According to mBJ, BaBi₂HfO₆ (R3) (remark: doubtful) has a hole mass (harmonic mean over directions) of 2.132 m_e.
According to AM05, Hf₄CrAlN₂ (P6̄m2) (remark: doubtful: it includes the strain energy of another functional's geometry) has an energy of formation of -0.9 eV per atom.
According to PET-MAD-S 1.6 (machine-learned potential), Cs₂ScAlF₄Cl₄ (I4/mmm) (remark: without LO-TO splitting) has a top optical phonon of 551 cm⁻¹.
At the vdW-DF level, Na₂ScRuO₆ (P4/mmm) (ordered P4/mmm structure with 67% unlike-atom pairs) shows a net moment of 0.0 μB per atom.